With PBEsol, we obtain for PdFe in R-3m (on the lattice of NiFe) a bare c-axis plasma frequency ω_p,c of 6.450 eV, a product of resistivity and electron mean free path, averaged over directions of 5.320 10⁻¹⁶ Ω m², an ab-plane ρ × λ of 4.718 10⁻¹⁶ Ω m² and an out-of-plane (c-axis) ρλ product of 7.143 10⁻¹⁶ Ω m².